Calculated properties

Q: What does r2SCAN+rVV10 on rev-vdW-DF2 geometries give for an ordered monolayer of the thiol C12H10S (R-SH → RS* + ½ H2, R = biphenyl-4-yl) on bare Cu(100) (3.94 molecules per nm², 2 per cell) (remark: this kind of calculation missed its lab check; without the metal adatoms that real thiolates bind; such changes were mostly too negative)?
A: The work function difference (coated minus uncoated) is -1.37 eV.